1. a-Al2O3 with a surface OH coverage of 7.2 per nm², reaction O-H* + MoO2Cl2 → O-MoO2Cl* + HCl at a full inhibitor layer of (dimethylamino)dimethyl(octyl)silane (bound by SiMe2(nOct)(NMe2) + H* → SiC10H23* + C2H7N; 2.7 per nm²), cell footprint 1.11 nm², gas pressure set to 10 Pa: transition-state theory on rev-vdW-DF2//r2SCAN+rVV10 (remark: not checked against measurements; an unconfirmed saddle; one patch of a glass that a learned potential made; the slab has a lower form; with estimated vibrations) Arrhenius activation energy of the reaction from the adsorbed state (400 °C) 1.38 eV, log10 of the rate constant of the reaction from the adsorbed state in s⁻¹ (400 °C) 0.4, log10 of the reaction probability per collision (400 °C) -12.8
2. W(110) (clean surface), reaction [C4H9S]* + HfI4 → I* + [C4H9S]HfI3 at a full inhibitor layer of butanethiol (bound by BuSH → C4H9S* + ½ H2; 6.1 per nm²), cell footprint 1.48 nm², gas pressure set to 10 Pa: transition-state theory on r2SCAN+rVV10 (remark: not checked against measurements; an inhibitor lifts off the surface, over an unknown barrier; from a constrained structure, not a true saddle; with estimated vibrations) Arrhenius activation energy of the reaction from the adsorbed state (250 °C) 3.85 eV, log10 of the prefactor of the reaction from the adsorbed state in s⁻¹ (250 °C) 12.1, log10 of the rate constant of the reaction from the adsorbed state in s⁻¹ (250 °C) -25.0, log10 of the reaction probability per collision (250 °C) -39.6
3. Si0.5Ge0.5(100)-(2×1) with the dangling bond of each dimer atom saturated by one Cl, reaction Cl* + PH2(tBu) → PH(tBu)* + HCl (PH2(tBu) = (tert-butyl)phosphine), cell footprint 1.22 nm², gas pressure set to 10 Pa: transition-state theory on r2SCAN+rVV10 (remark: this method missed its lab check on sticking probabilities; a lower, reacted state exists; one random arrangement of the alloy) Arrhenius activation energy of the reaction from the adsorbed state (250 °C) 0.73 eV, log10 of the prefactor of the reaction from the adsorbed state in s⁻¹ (250 °C) 13.4, log10 of the rate constant of the reaction from the adsorbed state in s⁻¹ (250 °C) 6.4, log10 of the reverse rate constant in s⁻¹ (250 °C) 12.8, log10 of the reaction probability per collision (250 °C) -9.2
4. bare TiN(100) surface, reaction Ru(tmm)(CO)3 → Ru(tmm)(CO)2* + CO* (Ru(tmm)(CO)3 = tricarbonyl(trimethylenemethane)ruthenium) at a full inhibitor layer of isopropanol (bound by iPrOH → C3H7O* + ½ H2; 5.0 per nm²), cell footprint 1.78 nm², gas pressure set to 10 Pa: transition-state theory on optB88-vdW//r2SCAN+rVV10 (remark: not checked against measurements; with estimated vibrations) Arrhenius activation energy of the reaction from the adsorbed state (250 °C) 2.19 eV, log10 of the rate constant of the reaction from the adsorbed state in s⁻¹ (250 °C) -9.8, log10 of the reverse rate constant in s⁻¹ (250 °C) 0.2, log10 of the forward rate per site in s⁻¹, ignoring the reverse reaction (250 °C) -18.8